Formula & Symmetry & Case & Method & Remark & Base-10 logarithm of the mass-action constant for pair formation at 100 °C (dilute solution, concentrations per host atom) & Base-10 logarithm of the mass-action constant for pair formation at 400 °C (dilute solution, concentrations per host atom) \\
\hline
Cu & #225 & P-S complex formed by replacing two Cu atoms with one P and one S, periodic simulation cell of 108 sites & RPBE on rescaled r2SCAN geometries & not checked against measurements; the two sharing one site, which wasn't tried, may be lower; only an order of magnitude, with no vibrational entropy & 3.3 & 2.3 \\